Calculated properties

With MACE-MPA-0 (machine-learned potential), we obtain for monoclinic Cu2CdSnSeTe3 (space group Cm, no. 8) (uniaxially strained by +3% along [010]) (remark: without LO-TO splitting) a highest zone-center phonon of 186 cm-1.
Calculations on rhombohedral zinc silicon diarsenide (space group R3m, no. 160) with DFT-PBEsol (remark: without LO-TO splitting) yield a highest zone-center phonon of 426 cm-1.
With hybrid DFT (HSE06), we obtain for tetragonal YFe2GeSi (space group I4mm, no. 107) (+0.75% biaxial strain parallel to (001)) (remark: doubtful: the run may have ended in a false, metastable or unconverged electronic or spin state; without LO-TO splitting) a highest zone-center phonon of 330 cm-1.
With DFT-PBEsol, we obtain for monoclinic Rb2SnF2Cl4 (space group C2/m, no. 12) (remark: doubtful: two programs disagree under PBEsol; without LO-TO splitting) a highest zone-center phonon of 514 cm-1.
Calculations on B3AlPSb3 (space group R3m) with PET-OMAD-S (machine-learned potential) (remark: without LO-TO splitting) yield a highest zone-center phonon of 614 cm-1.
With DFT (r2SCAN), we obtain for tetragonal Mg2YSi2 (space group P4/mmm, no. 123) (-0.8% biaxial strain parallel to (001)) (remark: without LO-TO splitting) a highest zone-center phonon of 487 cm-1.
With DFT-PBEsol, we obtain for MoPt3Cu2 (space group P4/mmm) (remark: without LO-TO splitting) a highest zone-center phonon of 239 cm-1.
With DFT (r2SCAN), we obtain for Na2NiZnO4 (space group P2/m) (-1.2% uniaxial strain along [100]) (remark: without LO-TO splitting) a highest zone-center phonon of 561 cm-1.
With DFT-PBEsol, we obtain for tetragonal Cu2ZnPbSe4 (space group I-4, no. 82) (remark: without LO-TO splitting) a highest zone-center phonon of 207 cm-1.
With DFT-PBEsol, we obtain for tetragonal Sr4Ir4CdInSi2 (space group I4mm, no. 107) (remark: without LO-TO splitting) a highest zone-center phonon of 382 cm-1.
Calculations on InGa3AlN5 (space group R3m) (+1.6% biaxial strain in the (0001) plane, other dimensions held) with hybrid DFT (HSE06) (remark: without LO-TO splitting) yield a highest zone-center phonon of 775 cm-1.
With MACE-MPA-0 (machine-learned potential), we obtain for RbICl2 (space group P63/mmc) (remark: without LO-TO splitting) a highest zone-center phonon of 308 cm-1.